First-principles data

CrSi (P213), (001) surface, 9.2 Å film | DFT (LDA) (remark: doubtful: it includes the strain energy of another functional's geometry) | specific surface energy 2.60 J m⁻²
(100) GdCuAs2 surface (P4/nmm), 3.9 Å film | MACE-MPA-0 (machine-learned potential) | specific surface energy 0.84 J m⁻²
NbAsP (C2/m), (100) surface, 8.0 Å film | DFT-PBEsol (remark: doubtful: it includes the strain energy of another functional's geometry) | specific surface energy 1.63 J m⁻²
B2 YRh (Pm-3m), (110) surface, 14.4 Å film | rev-vdW-DF2 (remark: doubtful: it includes the strain energy of another functional's geometry) | specific surface energy 1.50 J m⁻²
(010) CSi4 surface (C2/m), 3.5 Å film | MACE-MPA-0 (machine-learned potential) | specific surface energy 0.64 J m⁻²
wurtzite ZnS (P63mc), (11-20) surface, 7.7 Å film | DFT-PBE | specific surface energy 0.36 J m⁻²
(100) monoclinic InGaO3 surface, 6.4 Å film | SevenNet-0 (machine-learned potential) | specific surface energy 0.36 J m⁻²
(010) PtPdSe4 surface (P2_1/c), 5.9 Å film | DFT-PBEsol | specific surface energy 0.39 J m⁻²